| formula | space group | method | distance from cesium to the closest atom in its first coordination shell [Å] | largest Cs–ligand distance in the first coordination shell [Å] |
|---|---|---|---|---|
| cesium tetrachloromercurate | P2₁ | DFT-PBEsol | 3.403 | 4.334 |
| BCsSe₃ | P2₁/c | DFT-PBEsol | 3.597 | 3.946 |